First-principles data

Formula; Symmetry; Theory; Remark; Theoretical minimum vertical band gap [eV]
orthorhombic AlB₅N₆; Amm2, no. 38; GFN1-xTB (tight binding); doubtful: it relaxed to a cell whose proportions differ from the given one's by over 8%; 1.791